Relaxed structures from a DFT study of Ge on Si's site near the interface of amorphous SiO2 on amorphous InGaZnO4

They can include metastable forms and reference structures, such as a clean host or a free molecule. Learned potentials proposed many of the starting structures, and made any amorphous part.

A periodic cell (Ga20GeIn20O150Si34Zn20), relaxed in r2SCAN:
245
Lattice="11 0 0 0 11 0 0 0 26.3236" pbc="T T T"
O 6.884 4.662 0.023
O 4.784 10.304 0.025
Si 9.365 10.078 0.081
O 7.675 9.956 0.166
O 9.828 0.551 0.387
O 6.815 1.83 0.45
O 1.575 7.487 0.513
Zn 8.899 2.136 0.61
O 4.564 3.873 0.631
Zn 0.467 5.805 0.59
Ga 6.318 0.108 0.742
O 2.166 2.513 0.725
O 2.144 10.437 0.815
In 5.401 5.872 0.986
O 9.566 6.057 0.999
O 6.649 7.536 1.16
O 10.043 9.048 1.165
In 8.646 7.609 1.893
Ga 0.948 8.731 1.905
Zn 2.976 3.913 2.004
In 1.914 1.016 2.196
O 9.061 3.242 2.177
O 1.068 4.75 2.2
O 6.065 10.757 2.502
O 4.306 5.452 2.728
Zn 4.626 9.376 2.718
O 2.735 8.472 2.841
Ga 10.698 3.626 2.871
O 10.987 7.494 3.091
O 0.753 10.263 3.132
O 6.003 2.857 3.151
O 0.458 2.026 3.32
O 3.527 10.947 3.336
O 3.145 2.555 3.447
Zn 7.864 2.5 3.462
O 8.179 8.557 3.679
Ga 5.56 4.522 3.796
Zn 3.671 7.019 3.795
O 7.026 5.636 3.915
Zn 0.808 5.921 3.917
Zn 7.421 10.294 3.878
In 5.051 1.216 4.013
O 8.566 0.842 4.221
Ga 2.256 9.865 4.162
O 5.155 8.235 4.284
O 10.372 4.538 4.507
In 10.65 0.622 4.653
In 9.974 8.185 4.792
Zn 6.849 7.409 4.883
O 2.421 6.141 4.954
Ga 2.569 2.22 5.175
O 6.185 10.906 5.289
O 1.76 0.569 5.395
In 8.408 4.944 5.385
O 4.776 4.587 5.46
O 7.294 3.155 5.567
O 2.653 9.014 5.708
O 10.576 9.854 5.762
O 4.269 1.893 5.917
O 8.604 6.964 5.856
Zn 5.057 9.325 5.984
O 0.201 7.01 6.106
O 10.117 1.87 6.306
O 1.877 3.564 6.282
Zn 10.881 3.663 6.338
Ga 3.17 4.986 6.298
In 7.933 1.244 6.354
Ga 1.904 7.531 6.521
Ga 5.649 3.513 6.739
O 6.231 7.944 6.951
O 9.46 4.777 7.29
In 2.009 10.492 7.254
O 3.034 6.399 7.451
Ga 10.012 6.629 7.507
O 8.176 10.512 7.481
O 6.148 1.835 7.611
Zn 10.048 9.835 7.639
O 4.258 10.149 7.571
Ga 4.52 0.97 7.666
O 6.61 4.916 7.655
O 4.016 3.908 7.903
Ga 7.531 8.834 7.895
O 2.757 1.268 8.204
O 1.581 8.623 8.177
Zn 10.371 1.664 8.339
O 9.23 8.128 8.287
O 8.503 2.226 8.449
Ga 2.404 3.04 8.446
Zn 5.677 6.608 8.367
O 0.33 0.002 8.459
Ga 7.974 4.032 8.601
O 0.567 3.253 8.743
O 0.373 6.158 8.774
Ga 6.841 1.465 9.403
In 2.294 6.966 9.402
O 4.364 7.629 9.489
O 6.853 9.082 9.606
O 5.049 0.712 9.681
Ga 10.785 4.678 9.656
In 4.773 9.61 9.742
Zn 4.852 4.107 9.839
O 6.637 3.298 9.921
O 8.952 4.91 9.924
Zn 0.934 9.649 9.973
O 3.14 3.042 10.241
O 6.282 6.094 10.42
O 3.484 5.562 10.576
O 2.852 10.119 10.727
O 7.686 0.694 10.848
O 10.322 10.329 10.843
In 8.374 9.624 10.902
In 3.151 1.127 10.952
O 1.391 8.009 11.082
Ga 7.93 5.846 11.214
O 0.543 4.976 11.318
Ga 4.782 6.733 11.312
O 9.775 2.526 11.403
Zn 2.37 4.27 11.525
O 8.968 7.302 11.654
Ga 10.579 0.901 11.805
In 7.744 2.661 11.803
O 1.278 1.603 11.943
O 4.768 8.505 12.028
O 5.714 2.507 12.337
In 0.145 6.911 12.339
Zn 10.576 3.84 12.603
O 7.616 4.644 12.579
In 2.701 8.94 12.713
O 7.587 9.476 12.827
O 3.608 1.103 13.035
O 4.576 5.722 13.066
O 9.931 0.065 13.391
O 2.193 6.87 13.375
Si 5.11 1.531 13.519
O 2.46 4.17 13.454
Zn 8.519 7.894 13.545
Ga 5.762 9.196 13.514
O 5.934 0.13 13.643
O 10.241 5.504 13.633
Zn 7.915 0.21 13.709
O 10.415 8.4 13.681
O 1.376 10.177 13.741
In 5.959 4.215 13.882
Si 3.121 5.628 13.882
In 1.903 2.023 13.967
O 8.218 2.106 13.997
O 10.86 2.689 14.131
Si 10.841 9.898 14.126
O 6.639 7.741 14.376
O 4.08 9.21 14.494
O 5.099 2.526 14.767
Si 9.467 2.553 14.961
Si 9.761 5.458 15.176
O 8.655 6.653 15.392
O 9.092 4.032 15.523
O 6.364 5.288 15.525
O 3.425 5.661 15.471
Si 6.999 6.725 15.602
O 10.378 10.038 15.69
O 2.111 2.016 15.946
O 0.038 5.697 16.121
Si 4.054 9.682 16.063
O 9.719 1.555 16.204
O 5.387 10.574 16.263
O 2.746 10.515 16.487
O 7.904 10.757 16.45
Si 9.508 0.012 16.638
O 4.394 3.733 17.017
Si 3.595 5.113 16.99
O 6.648 7.406 17.022
Si 2.475 1.004 17.115
O 4.208 8.444 17.079
Si 6.517 0.174 17.224
O 6.321 1.775 17.364
O 2.098 4.941 17.608
Si 0.589 5.517 17.616
Si 4.971 2.527 17.895
Si 5.257 7.491 17.854
O 3.797 1.416 17.982
O 4.46 6.096 17.954
O 1.274 0.94 18.196
O 9.93 10.77 18.17
O 0.591 7.005 18.265
O 10.601 4.559 18.478
O 6.475 10.526 18.71
Si 10.928 0.72 19.03
O 10.085 2.081 19.273
O 5.736 8.063 19.301
O 5.37 3.119 19.358
O 2.627 8.102 19.597
Si 10.359 3.589 19.749
Si 1.173 7.39 19.707
Si 5.889 9.585 19.879
O 4.373 9.957 20.334
O 0.292 0.051 20.447
O 3.137 4.041 20.391
O 0.184 8.418 20.469
Si 4.719 3.865 20.615
O 1.34 6.041 20.571
O 0.675 3.521 20.674
O 9.138 4.134 20.69
O 5.289 5.368 20.849
Si 3.354 8.824 20.861
Si 1.794 4.586 21.076
O 6.774 9.717 21.218
Si 0.629 9.739 21.31
O 2.199 9.591 21.693
O 4.063 7.654 21.75
O 4.974 2.992 21.949
Si 5.035 6.4 22.067
Si 8.836 3.966 22.27
O 6.498 6.957 22.424
O 7.554 3.023 22.496
O 1.955 4.71 22.674
O 10.849 9.821 22.701
Si 6.777 10.338 22.734
O 6.095 0.803 22.75
O 8.931 8.028 22.822
Si 6.117 2.397 22.914
O 10.165 3.42 23.008
O 8.545 5.401 23.03
O 8.351 10.589 23.085
Si 7.876 6.883 23.218
O 4.402 5.548 23.324
Si 9.46 9.464 23.394
O 6.097 9.368 23.812
Si 2.946 5.055 23.887
O 5.734 2.815 24.43
Si 10.572 3.443 24.581
O 2.388 6.349 24.709
O 0.742 2.356 24.823
O 2.983 3.693 24.784
O 7.614 6.953 24.828
O 9.733 9.402 24.977
O 3.002 0.929 25.124
O 2.84 9.095 25.062
O 10.916 4.935 25.174
O 9.136 3.183 25.339
Si 2.251 2.372 25.431
In 8.728 5.288 25.64
In 6.201 8.459 25.613
Si 2.768 7.583 25.695
Si 3.176 10.479 25.887
Ge 5.928 3.206 26.099
O 4.323 7.306 26.176

A periodic cell (Ga20GeIn20O150Si34Zn20), relaxed in r2SCAN:
245
Lattice="11 0 0 0 11 0 0 0 26.3236" pbc="T T T"
Si 9.28 9.892 0.024
O 9.857 0.353 0.181
O 7.584 9.848 0.157
O 7.021 1.707 0.546
O 4.064 4.248 0.485
O 1.558 7.467 0.585
Ga 6.242 0.077 0.694
O 1.963 2.465 0.685
Zn 0.457 5.797 0.669
In 5.322 5.709 0.848
Zn 9.193 1.855 0.914
O 6.916 7.132 0.887
O 2.083 10.384 0.867
O 9.959 8.939 1.164
O 9.612 5.987 1.262
Zn 2.932 3.981 1.93
Ga 0.949 8.77 1.936
In 8.647 7.545 2.116
In 1.902 1.047 2.2
O 9.1 3.218 2.166
O 1.058 4.788 2.274
O 6.015 10.76 2.469
O 4.492 5.653 2.808
Zn 4.553 9.447 2.767
Ga 10.702 3.681 2.935
O 2.708 8.531 2.901
O 6.017 2.97 3.159
O 10.969 7.562 3.179
O 0.706 10.303 3.16
O 0.419 2.045 3.316
O 3.49 0.021 3.366
O 3.113 2.622 3.424
Zn 7.853 2.571 3.499
Ga 5.636 4.656 3.819
Zn 3.703 7.084 3.813
O 8.159 8.621 3.79
Zn 7.375 10.363 3.866
In 5.029 1.327 3.975
O 7.148 5.729 3.998
Zn 0.812 5.981 3.973
O 8.568 0.882 4.198
Ga 2.215 9.934 4.202
O 5.174 8.339 4.321
O 10.366 4.583 4.561
In 10.64 0.671 4.688
In 9.988 8.258 4.893
O 2.439 6.213 4.983
Zn 6.839 7.463 4.987
Ga 2.568 2.278 5.163
O 6.169 0.021 5.269
O 1.752 0.632 5.411
O 4.827 4.665 5.489
In 8.427 5.004 5.504
O 7.318 3.198 5.576
O 2.635 9.078 5.738
O 10.621 9.923 5.841
O 4.271 1.965 5.909
O 8.641 7.039 5.987
Zn 5.064 9.411 5.984
O 0.224 7.053 6.163
O 10.104 1.92 6.326
O 1.897 3.621 6.285
Ga 3.198 5.036 6.298
In 7.918 1.277 6.353
Zn 10.903 3.703 6.387
Ga 1.933 7.573 6.547
Ga 5.659 3.547 6.745
O 6.226 7.974 6.963
In 1.986 10.537 7.27
O 9.498 4.818 7.365
O 8.16 10.523 7.447
O 3.045 6.426 7.478
O 6.15 1.87 7.62
Ga 10.028 6.697 7.569
O 4.269 10.19 7.571
Ga 4.521 1.011 7.651
O 6.65 4.942 7.664
Zn 10.034 9.909 7.708
O 4.039 3.943 7.92
Ga 7.542 8.846 7.905
O 2.764 1.305 8.193
O 1.609 8.666 8.22
Zn 10.37 1.71 8.363
Ga 2.424 3.076 8.448
Zn 5.689 6.621 8.382
O 9.247 8.196 8.378
O 0.338 0.06 8.505
O 8.5 2.238 8.466
Ga 7.977 4.04 8.645
O 0.584 3.297 8.731
O 0.375 6.215 8.835
Ga 6.837 1.469 9.417
In 2.314 6.986 9.426
O 4.383 7.638 9.5
O 6.848 9.097 9.607
O 5.048 0.73 9.684
Ga 10.793 4.704 9.663
In 4.773 9.626 9.729
O 6.639 3.303 9.942
Zn 4.86 4.116 9.856
O 8.964 4.895 9.972
Zn 0.955 9.649 9.993
O 3.149 3.045 10.247
O 6.298 6.095 10.434
O 3.495 5.567 10.587
O 2.867 10.122 10.734
O 7.695 0.679 10.847
In 8.385 9.593 10.901
O 10.332 10.299 10.857
In 3.163 1.13 10.961
O 1.414 8.009 11.118
Ga 7.936 5.837 11.248
O 0.561 4.963 11.327
Ga 4.797 6.731 11.323
O 9.786 2.497 11.407
Zn 2.386 4.267 11.533
O 8.977 7.295 11.665
Ga 10.588 0.873 11.811
In 7.758 2.642 11.818
O 1.285 1.583 11.95
O 4.776 8.492 12.037
O 5.724 2.471 12.347
In 0.161 6.891 12.351
Zn 10.606 3.804 12.598
O 7.608 4.623 12.595
In 2.712 8.925 12.727
O 7.596 9.458 12.829
O 3.616 1.074 13.045
O 4.583 5.695 13.066
O 9.939 0.043 13.402
O 2.201 6.84 13.396
Si 5.118 1.5 13.532
O 2.47 4.135 13.458
Ga 5.775 9.169 13.518
O 10.226 5.472 13.608
Zn 8.536 7.884 13.555
O 5.941 0.099 13.666
Zn 7.922 0.189 13.712
O 10.432 8.377 13.695
O 1.385 10.166 13.759
In 5.954 4.186 13.889
Si 3.131 5.594 13.884
In 1.907 1.979 13.98
O 8.226 2.083 13.999
O 10.871 2.663 14.14
Si 10.85 9.878 14.139
O 6.654 7.708 14.37
O 4.088 9.167 14.491
O 5.104 2.495 14.779
Si 9.475 2.526 14.966
Si 9.772 5.428 15.158
O 8.671 6.624 15.392
O 9.105 4.006 15.528
O 6.379 5.254 15.53
O 3.458 5.6 15.468
Si 7.017 6.69 15.597
O 10.374 10.011 15.701
O 2.084 1.933 15.964
O 0.074 5.668 16.068
Si 4.052 9.615 16.063
O 9.71 1.522 16.208
O 5.372 10.521 16.277
O 7.889 10.726 16.447
O 2.735 10.43 16.487
Si 9.492 10.981 16.642
O 4.373 3.649 17.036
Si 3.611 5.048 16.984
O 6.664 7.373 17.015
Si 2.458 0.911 17.122
O 4.209 8.36 17.056
Si 6.505 0.112 17.241
O 6.3 1.708 17.424
O 2.111 4.929 17.597
Si 0.608 5.511 17.572
Si 5.263 7.416 17.832
Si 4.935 2.449 17.93
O 4.495 6.012 17.943
O 3.773 1.327 17.993
O 1.274 0.812 18.216
O 0.576 7.009 18.198
O 9.892 10.732 18.179
O 10.63 4.54 18.425
O 6.47 10.424 18.708
Si 10.909 0.669 19.031
O 10.122 2.067 19.208
O 5.709 7.959 19.294
O 5.278 3.04 19.409
O 2.587 8.119 19.55
Si 1.135 7.402 19.648
Si 10.357 3.576 19.686
Si 5.899 9.467 19.872
O 3.038 4.01 20.427
O 0.145 8.423 20.419
O 4.405 9.868 20.379
O 0.21 0.048 20.485
O 9.078 4.1 20.541
O 1.287 6.046 20.499
Si 4.611 3.8 20.65
O 0.584 3.552 20.73
Si 3.306 8.786 20.849
O 5.212 5.286 20.892
Si 1.714 4.622 21.1
O 6.84 9.516 21.174
Si 0.583 9.717 21.305
O 3.9 7.557 21.74
O 2.16 9.591 21.659
O 4.834 2.924 21.998
Si 8.704 3.944 22.095
Si 4.918 6.347 22.077
O 7.453 2.947 22.229
O 6.065 0.669 22.369
O 6.348 7.011 22.364
Si 6.756 10.233 22.64
Si 6.092 2.225 22.707
O 1.869 4.852 22.683
O 8.868 7.976 22.654
O 10.814 9.741 22.712
O 8.354 5.376 22.759
O 9.929 3.4 23.003
Si 7.782 6.851 23.033
O 8.308 10.521 23.078
Si 9.399 9.36 23.34
O 4.339 5.509 23.37
O 6.017 9.403 23.789
Si 2.884 4.995 23.934
O 5.99 2.38 24.33
Si 10.251 3.372 24.583
O 2.823 3.53 24.626
O 7.547 6.967 24.64
O 0.496 2.394 24.855
O 2.35 6.241 24.859
O 9.595 9.156 24.932
O 2.74 0.846 25.081
O 2.729 9.047 25.081
O 8.852 2.781 25.302
O 10.439 4.838 25.289
Si 2.051 2.316 25.397
Ge 7.062 2.869 25.574
In 6.169 8.395 25.553
Si 2.752 7.549 25.755
In 8.557 5.692 25.903
Si 3.057 10.449 25.882
O 6.889 4.505 26.082
O 4.336 7.404 26.205
O 4.684 10.364 26.3

A periodic cell (Ga20GeIn20O150Si34Zn20, charge +2), relaxed in r2SCAN:
245
Lattice="11 0 0 0 11 0 0 0 26.3236" pbc="T T T"
Si 9.321 9.935 0
O 9.903 0.4 0.129
O 7.63 9.889 0.15
O 7.059 1.733 0.549
O 4.07 4.268 0.618
O 1.553 7.481 0.565
Ga 6.288 0.097 0.706
O 1.994 2.491 0.745
Zn 0.433 5.832 0.675
In 5.374 5.784 0.83
Zn 9.223 1.867 0.916
O 6.822 7.28 0.945
O 2.122 10.4 0.874
O 9.566 6.031 1.188
O 9.993 9.002 1.168
Ga 0.94 8.768 1.925
Zn 2.843 3.985 2.019
In 8.634 7.608 2.039
In 1.904 1.028 2.222
O 9.096 3.209 2.187
O 1.022 4.797 2.28
O 6.027 10.762 2.474
Zn 4.561 9.438 2.733
O 4.439 5.561 2.755
O 2.716 8.509 2.889
Ga 10.692 3.663 2.961
O 6.004 2.922 3.141
O 10.96 7.552 3.152
O 0.72 10.291 3.166
O 0.42 2.031 3.336
O 3.496 0 3.374
O 3.112 2.614 3.45
Zn 7.847 2.538 3.5
Ga 5.619 4.593 3.813
Zn 3.691 7.051 3.779
O 8.149 8.602 3.77
Zn 7.374 10.341 3.877
In 5.032 1.288 3.992
O 7.098 5.691 3.991
Zn 0.765 5.983 4.008
O 8.56 0.86 4.234
Ga 2.226 9.905 4.201
O 5.157 8.274 4.282
O 10.352 4.561 4.58
In 10.646 0.648 4.702
O 2.446 6.174 4.941
In 9.972 8.247 4.863
Zn 6.84 7.437 4.961
Ga 2.573 2.259 5.189
O 6.134 10.944 5.273
O 1.76 0.611 5.425
O 4.807 4.634 5.471
In 8.399 4.977 5.495
O 7.3 3.163 5.565
O 2.676 9.053 5.734
O 10.648 9.886 5.833
O 4.281 1.946 5.924
O 8.638 7.012 5.954
Zn 5.026 9.356 5.978
O 0.226 7.024 6.121
O 1.893 3.604 6.301
Ga 3.19 5.023 6.291
In 7.926 1.267 6.377
O 10.11 1.892 6.353
Zn 10.896 3.687 6.404
Ga 1.921 7.569 6.538
Ga 5.641 3.522 6.743
O 6.223 7.961 6.943
In 2.007 10.523 7.276
O 9.479 4.798 7.356
O 8.178 10.503 7.433
O 3.045 6.427 7.452
Ga 10.022 6.672 7.538
O 6.156 1.85 7.63
O 6.64 4.921 7.649
O 4.271 10.168 7.581
Ga 4.531 0.986 7.667
Zn 10.045 9.873 7.692
O 4.035 3.941 7.913
Ga 7.535 8.838 7.898
O 2.77 1.291 8.211
O 1.583 8.655 8.2
O 9.242 8.168 8.35
Zn 10.369 1.692 8.382
Ga 2.419 3.069 8.443
Zn 5.671 6.608 8.362
O 0.336 0.037 8.513
O 8.502 2.226 8.487
Ga 7.969 4.035 8.644
O 0.575 3.281 8.734
O 0.378 6.192 8.797
Ga 6.831 1.465 9.437
In 2.302 6.976 9.41
O 4.37 7.632 9.485
O 6.855 9.098 9.604
O 5.054 0.714 9.699
Ga 10.782 4.7 9.653
Zn 4.856 4.124 9.848
In 4.776 9.611 9.754
O 6.636 3.295 9.952
O 8.952 4.905 9.964
Zn 0.937 9.64 9.984
O 3.149 3.046 10.24
O 6.272 6.08 10.416
O 3.472 5.57 10.574
O 2.845 10.114 10.718
O 10.319 10.309 10.839
O 7.697 0.681 10.88
In 3.136 1.124 10.933
In 8.387 9.552 10.922
O 1.385 8.014 11.095
Ga 7.916 5.854 11.227
O 0.541 4.971 11.319
Ga 4.776 6.731 11.312
O 9.791 2.508 11.394
Zn 2.37 4.266 11.518
O 8.939 7.325 11.66
Ga 10.581 0.879 11.809
In 7.772 2.667 11.83
O 1.275 1.589 11.938
O 4.768 8.502 12.022
O 5.732 2.481 12.357
In 0.159 6.897 12.356
Zn 10.609 3.819 12.601
O 7.604 4.646 12.588
In 2.698 8.938 12.722
O 7.585 9.464 12.86
O 3.609 1.067 13.016
O 4.564 5.698 13.047
O 9.906 0.04 13.379
O 2.445 4.143 13.441
O 2.191 6.851 13.376
Si 5.101 1.491 13.515
Ga 5.747 9.163 13.53
O 10.229 5.483 13.614
Zn 8.519 7.877 13.579
O 5.934 0.102 13.668
Zn 7.909 0.195 13.74
O 10.412 8.386 13.678
O 1.357 10.184 13.729
In 5.946 4.221 13.87
Si 3.112 5.598 13.875
In 1.899 1.984 13.968
O 8.21 2.092 13.998
O 10.851 2.658 14.119
Si 10.829 9.886 14.13
O 6.625 7.683 14.342
O 4.063 9.177 14.485
O 5.076 2.523 14.738
Si 9.463 2.537 14.967
Si 9.768 5.444 15.167
O 8.652 6.638 15.369
O 9.097 4.02 15.516
O 6.376 5.246 15.53
O 3.453 5.596 15.451
Si 6.996 6.691 15.595
O 10.358 10.023 15.686
O 2.107 1.959 15.944
O 0.051 5.694 16.093
Si 4.025 9.626 16.067
O 9.703 1.532 16.2
O 5.356 10.521 16.259
O 7.874 10.739 16.403
O 2.712 10.452 16.48
Si 9.476 10.99 16.634
O 4.388 3.652 17.018
Si 3.603 5.042 16.973
O 6.631 7.389 16.995
Si 2.441 0.936 17.12
O 4.178 8.371 17.056
Si 6.494 0.112 17.221
O 6.282 1.707 17.395
O 2.103 4.896 17.574
Si 0.605 5.494 17.59
Si 5.236 7.426 17.831
Si 4.931 2.453 17.93
O 4.474 6.018 17.929
O 3.754 1.345 17.996
O 1.226 0.867 18.18
O 9.866 10.741 18.169
O 0.6 6.968 18.259
O 10.626 4.513 18.427
O 6.478 10.422 18.683
Si 10.88 0.679 19.027
O 10.07 2.061 19.248
O 5.7 7.968 19.286
O 5.296 3.043 19.402
O 2.61 8.099 19.583
Si 10.344 3.571 19.703
Si 1.167 7.367 19.704
Si 5.903 9.479 19.859
O 3.041 3.942 20.425
O 4.413 9.891 20.366
O 0.22 0.025 20.455
O 0.171 8.389 20.463
Si 4.621 3.799 20.643
O 9.101 4.155 20.582
O 1.344 6.023 20.581
O 0.584 3.525 20.73
O 5.166 5.309 20.866
Si 3.324 8.81 20.861
Si 1.733 4.562 21.116
O 6.846 9.537 21.161
Si 0.598 9.715 21.304
O 2.175 9.617 21.665
O 3.939 7.605 21.773
O 4.882 2.956 22.007
Si 8.741 3.954 22.133
Si 4.933 6.368 22.061
O 7.507 2.938 22.256
O 6.393 6.977 22.328
O 6.08 0.685 22.409
Si 6.76 10.237 22.634
Si 6.128 2.244 22.719
O 1.908 4.703 22.721
O 8.895 7.957 22.679
O 10.821 9.764 22.707
O 8.384 5.353 22.888
O 9.986 3.396 23.013
Si 7.794 6.851 23.057
O 8.306 10.502 23.098
Si 9.418 9.358 23.34
O 4.36 5.537 23.371
O 5.998 9.388 23.758
Si 2.913 5.027 23.934
O 6.018 2.441 24.346
Si 10.325 3.402 24.582
O 7.521 6.989 24.666
O 2.932 3.635 24.81
O 2.338 6.289 24.806
O 0.585 2.442 24.863
O 9.633 9.159 24.934
O 2.819 0.902 25.133
O 2.753 9.084 25.082
O 8.898 2.89 25.337
O 10.534 4.875 25.27
Si 2.112 2.356 25.457
In 6.152 8.458 25.547
Ge 7.097 2.906 25.588
Si 2.74 7.576 25.727
In 8.62 5.658 25.782
Si 3.099 10.472 25.894
O 6.896 4.543 26.131
O 4.317 7.384 26.181
O 4.731 10.353 26.311

A periodic cell (Ga20GeIn20O150Si34Zn20, charge +3, net moment 1 μB), relaxed in r2SCAN:
245
Lattice="11 0 0 0 11 0 0 0 26.3236" pbc="T T T"
O 4.75 10.329 0.005
O 9.931 0.405 0.104
O 7.657 9.883 0.154
O 7.079 1.729 0.544
O 1.553 7.476 0.551
Ga 6.313 0.088 0.712
O 4.24 4.015 0.652
Zn 0.416 5.847 0.686
O 1.976 2.494 0.772
In 5.365 5.768 0.812
Zn 9.246 1.87 0.884
O 2.132 10.392 0.881
O 6.74 7.333 0.98
O 9.541 6.056 1.165
O 10.013 9.012 1.163
Ga 0.953 8.769 1.911
Zn 2.858 3.97 2.039
In 8.591 7.643 1.98
In 1.921 1.014 2.235
O 9.145 3.192 2.178
O 1.045 4.799 2.272
O 6.039 10.777 2.484
O 4.417 5.511 2.706
Zn 4.589 9.429 2.749
O 2.732 8.501 2.879
Ga 10.729 3.65 2.964
O 6.02 2.923 3.141
O 10.995 7.549 3.141
O 0.732 10.294 3.172
O 0.492 2.052 3.41
O 3.508 10.988 3.401
Zn 7.857 2.529 3.453
O 3.151 2.603 3.459
O 8.154 8.607 3.745
Ga 5.61 4.597 3.8
Zn 3.71 7.031 3.759
Zn 7.394 10.35 3.87
In 5.04 1.293 3.999
O 7.087 5.69 3.974
Zn 0.788 5.982 3.987
O 8.58 0.876 4.223
Ga 2.239 9.873 4.192
O 5.164 8.281 4.304
O 10.368 4.555 4.577
In 10.652 0.64 4.707
In 9.972 8.229 4.828
O 2.451 6.177 4.953
Zn 6.845 7.443 4.951
Ga 2.554 2.248 5.178
O 6.184 10.983 5.29
In 8.409 4.97 5.449
O 1.75 0.601 5.456
O 4.803 4.631 5.463
O 7.291 3.171 5.592
O 2.652 9.043 5.746
O 10.605 9.877 5.822
O 4.261 1.935 5.935
O 8.631 7.002 5.927
Zn 5.06 9.369 5.986
O 0.211 7.027 6.119
O 1.882 3.591 6.311
Ga 3.191 5.013 6.295
In 7.882 1.247 6.357
O 10.093 1.873 6.378
Zn 10.88 3.682 6.403
Ga 1.921 7.531 6.493
Ga 5.645 3.528 6.736
O 6.237 7.978 6.97
O 9.447 4.794 7.342
In 2.022 10.506 7.277
O 3.036 6.426 7.457
Ga 9.999 6.667 7.52
O 8.17 10.541 7.507
O 4.269 10.182 7.583
Ga 4.513 1.003 7.664
O 6.138 1.862 7.654
O 6.589 4.917 7.703
Zn 10.031 9.857 7.666
O 4.011 3.934 7.897
Ga 7.53 8.861 7.933
O 1.552 8.673 8.221
O 2.748 1.277 8.257
O 9.234 8.166 8.341
Zn 10.323 1.698 8.383
Ga 2.388 3.072 8.416
Zn 5.663 6.633 8.361
O 0.3 0.04 8.533
O 8.476 2.245 8.523
Ga 7.954 4.05 8.644
O 0.545 3.273 8.733
O 0.363 6.187 8.781
In 2.284 6.971 9.395
Ga 6.824 1.473 9.451
O 4.35 7.655 9.485
O 6.846 9.12 9.639
O 5.042 0.726 9.73
Ga 10.768 4.702 9.652
Zn 4.834 4.147 9.805
In 4.765 9.628 9.759
O 6.601 3.293 10.012
O 8.939 4.93 9.954
Zn 0.911 9.615 9.961
O 3.127 3.068 10.22
O 6.271 6.121 10.417
O 3.468 5.583 10.561
O 2.812 10.115 10.709
O 10.31 10.328 10.808
O 7.666 0.712 10.932
In 3.08 1.131 10.855
In 8.353 9.586 10.97
O 1.369 8.03 11.085
Ga 7.923 5.907 11.199
O 0.536 4.995 11.311
Ga 4.761 6.766 11.284
O 9.798 2.554 11.38
Zn 2.366 4.279 11.507
O 8.944 7.367 11.662
Ga 10.557 0.913 11.774
In 7.79 2.697 11.836
O 1.254 1.599 11.903
O 4.755 8.525 12.029
In 0.148 6.908 12.352
O 5.724 2.591 12.503
Zn 10.628 3.846 12.614
O 7.636 4.689 12.564
In 2.689 8.957 12.727
O 7.567 9.471 12.908
O 3.59 1.09 12.965
O 4.542 5.734 13.028
O 9.893 0.042 13.32
O 2.427 4.15 13.427
O 2.176 6.867 13.372
Si 5.056 1.456 13.503
O 10.231 5.505 13.622
Zn 8.532 7.889 13.601
Ga 5.737 9.14 13.553
O 5.904 0.115 13.687
O 10.433 8.409 13.669
O 1.359 10.245 13.721
Zn 7.896 0.201 13.788
In 5.991 4.39 13.83
In 1.839 1.93 13.933
Si 3.09 5.603 13.864
O 8.199 2.106 13.987
O 10.835 2.658 14.122
Si 10.828 9.916 14.104
O 6.615 7.662 14.365
O 4.046 9.174 14.496
O 5.085 2.607 14.672
Si 9.441 2.557 14.968
Si 9.782 5.46 15.18
O 3.472 5.583 15.431
O 8.672 6.662 15.392
O 9.086 4.042 15.506
O 6.407 5.246 15.568
Si 7.019 6.703 15.633
O 10.346 10.068 15.65
O 2.259 1.916 15.869
O 0.072 5.677 16.099
Si 4.01 9.592 16.09
O 9.664 1.552 16.201
O 5.337 10.5 16.267
O 7.859 10.731 16.383
O 2.7 10.411 16.532
Si 9.459 0.003 16.625
O 4.416 3.608 16.949
Si 3.622 5.008 16.947
O 6.647 7.388 17.032
Si 2.452 0.925 17.108
O 4.181 8.325 17.057
Si 6.484 0.081 17.227
O 6.265 1.679 17.382
O 2.125 4.844 17.549
Si 0.63 5.456 17.595
Si 4.928 2.439 17.933
O 4.499 5.968 17.915
Si 5.238 7.394 17.852
O 3.739 1.344 18.019
O 1.175 0.943 18.092
O 9.858 10.741 18.151
O 0.64 6.924 18.271
O 10.647 4.474 18.423
O 6.477 10.389 18.683
Si 10.876 0.688 19
O 10.037 2.045 19.268
O 5.685 7.941 19.307
O 5.297 3.073 19.378
O 2.628 8.053 19.611
Si 10.345 3.555 19.712
Si 1.179 7.332 19.726
Si 5.897 9.457 19.871
O 0.282 0.009 20.394
O 3.046 3.94 20.416
O 4.408 9.877 20.369
O 0.177 8.372 20.453
Si 4.626 3.807 20.637
O 9.122 4.175 20.598
O 1.328 5.996 20.622
O 0.596 3.482 20.724
O 5.165 5.317 20.871
Si 3.328 8.792 20.881
Si 1.733 4.526 21.126
O 6.84 9.527 21.172
Si 0.605 9.707 21.279
O 2.173 9.596 21.674
O 3.952 7.605 21.81
O 4.899 2.952 21.988
Si 8.758 3.956 22.146
Si 4.936 6.358 22.082
O 7.523 2.938 22.257
O 6.083 0.686 22.418
O 6.399 6.954 22.358
Si 6.75 10.231 22.643
Si 6.14 2.247 22.715
O 1.914 4.625 22.733
O 8.9 7.951 22.683
O 10.8 9.792 22.663
O 8.401 5.344 22.935
O 10.006 3.388 23.014
Si 7.804 6.849 23.081
O 8.293 10.492 23.117
Si 9.422 9.36 23.331
O 4.354 5.515 23.38
O 5.978 9.385 23.763
Si 2.901 5.014 23.938
O 6.02 2.463 24.341
Si 10.353 3.393 24.58
O 7.539 6.998 24.694
O 2.306 6.297 24.766
O 0.605 2.426 24.863
O 2.941 3.673 24.896
O 9.667 9.162 24.922
O 2.773 9.084 25.086
O 2.852 0.914 25.168
O 8.903 2.921 25.338
O 10.577 4.862 25.273
Si 2.121 2.359 25.483
In 6.136 8.458 25.547
Ge 7.094 2.912 25.591
In 8.655 5.62 25.738
Si 2.724 7.566 25.701
Si 3.117 10.468 25.906
O 6.906 4.553 26.146
O 4.298 7.314 26.142
Si 9.349 9.939 26.307
